DFT results

When indium aluminum oxide (InAlO<sub>3</sub>) in R-3c is calculated with optB86b-vdW, the directionally averaged hole effective mass (harmonic mean) is 1.777 m₀. When PbLaAlO4 in I4mm is calculated with DFT-r2SCAN, the modulus of rigidity (Hill average) is 55.92 GPa, the Young's modulus (Voigt–Reuss–Hill average) is 150.0 GPa, the elastic stiffness coefficient c<sub>11</sub> is 254.9 GPa, the elastic stiffness coefficient c<sub>12</sub> is 107.7 GPa and the elastic stiffness coefficient c<sub>13</sub> is 120.6 GPa.